Simulation summary

SiO2 film on the Si(111) substrate, model's 20 Si atoms bonded to three Si and one O in the Si in a stack by PBEsol on HSE06 geometries (remark: atoms' shifts narrowly missed their lab check; one small model of the interface; the frozen core made Si's shifts 12% too large in test molecules) → avg. initial-state Si 2p CLS vs. mean BE of interior Si 0.50 eV, minimum initial-state Si 2p core-level shift relative to the mean line inside the Si 0.30 eV, highest initial-state Si 2p XPS chemical shift from the mean peak position inside the silicon 0.67 eV
a-InGaZnO4 model prepared by cooling at 270 K/ps, O atom (bonded to 1 In and 3 Zn; 2.70 Å from the defect) at an O vacancy holding one H (charge +1; as H on metal; the missing O was bonded to 2 In, 1 Ga and 1 Zn; nearest metals Ga at 1.8 Å, In at 2.2 Å, In at 2.3 Å, Zn at 2.4 Å and In at 3.6 Å) by LAK on r2SCAN geometries (remark: such values missed their lab check; a learned potential made the glass) → electric quadrupole coupling constant C_Q of the O-17 nucleus 2.93 MHz
gas-phase dissociative electron attachment e⁻ + Ir(NMe2)2 → Ir(NMe2) + NMe2⁻ by r2SCAN-D4//ωB97X-D3(BJ) (remark: not checked against measurements) → 0 K thermochemical limit for the reaction 3.03 eV
amorphous phase of In-Ga-Zn-O with 1:3:6 cation stoichiometry, Zn atom (with a share of the trapped electrons; neighbours O at 2.03, 2.03 and 2.05 Å; nearest metal Zn at 2.49 Å; 2.82 Å from the defect) at an O vacancy holding one H (charge -1; as H on metal; the missing O was bonded to 1 In and 2 Zn; nearest metals Zn at 1.8 Å, In at 2.1 Å, Zn at 2.8 Å, Zn at 2.8 Å and Zn at 3.0 Å) by r²SCAN (remark: such values missed their lab check; a learned potential made the glass; it may ionize in a larger cell; metals trap two of the electrons, and in HSE06 such forms are almost never as stable as charge +1; the sign means little, as η is near 1) → ⁶⁷Zn quadrupole coupling C_Q (eQV_zz/h) -11.2 MHz, asymmetry η_Q of the quadrupole coupling tensor 0.91
gaseous ZrF(NMe2)2, name: bis(dimethylamido)fluorozirconium by ωB97X-D3(BJ) → E_ZPE 4.503 eV
diamond cubic Si (Fd-3m), interstitial Fe next to interstitial H, charge +2, spin 3/2, about Cs symmetry, nucleus: Si with 4 Si at 2.36 to 2.41 Å and 1 Fe at 2.77 Å, 2.77 Å from the atom with the most spin, mean of 2 alike by DD-PBE0 on HSE06 geometries (remark: the isotropic part lacks core polarization) → isotropic hyperfine interaction with the ²⁹Si nucleus -5.09 MHz, ²⁹Si anisotropic hyperfine parameter b (with A∥ = a + 2b) -0.51 MHz
anatase TiO2 (I4_1/amd, No. 141), substitutional La impurity at the Ti site (La_Ti) by DD-RSH-CAM (remark: less sure for a partly filled d or f shell; this method missed its lab check) → transition level (3+/+) above E_v 1.64 eV, transition level (3+/+) below E_c 3.02 eV, transition level (+/-) above E_v 1.96 eV, transition level (+/-) below E_c 2.70 eV
Ir(Mo) Σ11 (113)/[1-10] symmetric tilt grain boundary, fcc Ir host with Mo at the boundary, A = 0.86 nm² per solute by r²SCAN (remark: not checked against measurements) → surface segregation energy from a substitutional site in bulk Ir, solute at its most stable site on either fracture surface (negative if bound) 0.01 eV
reactant complex for gas-phase abstraction from NbBr5 by CH3 to give NbBr4 and CH3Br, multiplicity: doublet by PBE0-D3(BJ)//ωB97X-D3(BJ) (remark: not checked against measurements) → enthalpy relative to the separated reactants at 298 K -23.2 kJ/mol
GeH(GeH3)2–SiH3 in aqueous solution, bond at the dash intact, prior to any attack by ωB97M-V/SMD//B3LYP-D4 → Wiberg bond index (WBI) for the Ge-Si bond to the departing group 1, intrinsic atomic orbital (IAO) charge on the Ge center -0.03 e, leaving Si atom charge (IAO) 0.44 e, highest occupied MO energy -9.323 eV, ε_LUMO (orbital may be diffuse) 1.135 eV
gaseous HfF4(py), name: tetrafluoro(pyridine)hafnium by ωB97X-D3(BJ) → length of the shortest bond between central Hf and ligand F 1.921 Å, largest Hf–F separation between centre and ligand 1.932 Å, Hf–N separation 2.404 Å, smallest angle between two Hf–F bonds at the same Hf atom 98 degrees, largest fluorine–hafnium–fluorine bond angle 122 degrees, θ_min(F–Hf–N) 81 degrees
orthorhombic PtSi, structure optimized with r2SCAN, axes chosen so that c > a > b by LAK (remark: the lattice has imaginary phonons at 295 K in one or more functionals) → ⟨v_F⟩ 8.26 ×10⁵ m/s
α-quartz SiO2, substitutional Ir impurity at the Si site (Ir_Si), charge 0, spin 3/2, about C1 symmetry, nucleus: Si with 4 O at 1.61 to 1.62 Å, 3.19 Å from the atom with the most spin by r2SCAN on HSE06 geometries → spin-up minus spin-down electron count in the atom's Voronoi cell 0.009 electrons
4H-SiC(0001), with one H on each top Si atom, etch step F2(g) → F (on the site's neighbour H) + F (on the site's own Si), with the surface's Si-H parted, which frees HF (the first reaction of F2 near the Si-C back bond of (*C)3SiH), 0.98 nm² cell by HSE06-D3(BJ)//r2SCAN+rVV10 with a CCSD(T) cluster correction (remark: not checked against measurements; on the hexagonally stacked one of this polytype's two terraces) → reaction energy from separated reactants to product -7.32 eV
Cu atom inserted into amorphous ZrO2, q = +2, cell-to-cell mean by HSE06 on r2SCAN geometries (remark: not checked against measurements; a learned potential made the glass) → migration barrier over 10 Å from the lowest-energy site 2.84 eV
RP-structured Sr4Ti3O10, (001) film at +3% biaxial strain, space group Aea2, the ideal Ruddlesden-Popper cell's axes a ≤ b, single domain at 0 K and fixed strain by r2SCAN+rVV10 with PBEsol's Born charges and ε∞ (remark: this method missed its lab check; the Ruddlesden-Popper cell can't hold tilts that may lower it; the cell is polar, so this may be a frozen ferroelectric's response) → Tr(ε_static)/3 44.1, static out-of-plane permittivity 26.0, static dielectric tensor component ε_aa 53.2, ε_b(0) 53.2, ε_c(0) 26.0
gas-phase reaction ScCl3(AsH3) → ScCl3 + AsH3 by CCSD(T)//PBE0-D3(BJ) (remark: not checked against measurements) → bond dissociation enthalpy (BDE) at 298 K 80.9 kJ/mol
adsorbed SiH2F2 on Ni–Si-terminated NiSi(010) (lattice constants ordered b < a < c) by detailed balance with unit sticking on r2SCAN+rVV10//rev-vdW-DF2 (remark: the same calculation in rev-vdW-DF2 missed its lab check on binding energies) → log10 k_des(200 °C) in s⁻¹ 5.8, log10 k_des(300 °C) in s⁻¹ 7.7, log10 k_des(400 °C) in s⁻¹ 9.0
single gas-phase pair of neutral B and Cs atoms, state: lowest found, energy reference: free atoms by scalar-relativistic ωB97M-V (remark: not checked against measurements) → V(r = 0.6 Å) 364.6 eV, V(r = 0.7 Å) 225.0 eV, V(r = 0.8 Å) 147.2 eV, V(r = 0.9 Å) 99.57 eV, V(r = 1 Å) 67.86 eV, V(r = 1.1 Å) 45.72 eV
vertical heterostructure of one PtSe2 monolayer on one polar α-In2Se3-type Ga2S3 monolayer, 1×1 PtSe2 overlayer on the sixfold side of a 1×1 polar layer strained to match it, polarization directed away from the overlayer by rev-vdW-DF2 with spin-orbit coupling (remark: not checked against measurements) → E_v(PtSe2) − E_v(polar layer) 1.437 eV, valence band edge E_v of PtSe2 referenced to the vacuum level beneath the polar layer -4.408 eV
the aqueous cleavage of the Ge-Si bond of Ge(SiH3)2(OH)-SiH3 (a cluster model of SiGe) by F⁻, 3 further explicit waters, etchant at 1 mol/L, associative path by r2SCAN-D4/SMD//B3LYP-D4 (remark: this method missed its lab check; ωB97M-V's barriers for Ge and SiGe are far above those from measured etch rates) → Δ‡G at 25 °C (greatest increase from the reactants or any preceding local minimum) 140.8 kJ/mol, per-bond log10 TST rate (rate in s⁻¹) for 1 M etchant at T = 25 °C -11.9
Cl atom loss from gaseous YFCl2 to form YFCl by r2SCAN-D4//ωB97X-D3(BJ) (remark: not checked against measurements) → bond dissociation energy D_0 5.29 eV
monoclinic (P21/c) ZrO2 with Ba on 6.25% of the cation sites and compensating vacancies on 3.12% of the O sites, clamped to the polar phase's (111) plane at +2% biaxial strain, in its own lowest orientation, one quasi-random Zr30Ba2O62 cell by r²SCAN (remark: not checked against measurements) → mean static dielectric constant at fixed strain 21.9, static κ normal to the film at fixed strain, with the long axis about 55° and the 2-fold axis about 55° off the film normal and the normal in the obtuse angle 23.1, ε_∞ (mean) 4.92, lowest principal static κ at fixed strain 18.4, middle principal static relative permittivity at fixed strain 23.4, largest principal low-frequency dielectric constant, clamped (fixed strain) 24.0
adsorbed Ru(C2H5)F4 + adsorbed H → adsorbed RuF4 + adsorbed C2H6 on Al-terminated RuAl(100) by rev-vdW-DF2 (remark: this method missed its lab check; the saddle is only one stage's, and another may be higher; a much lower path may exist; DFT didn't follow the whole path) → activation energy relative to the separately adsorbed reactants 1.27 eV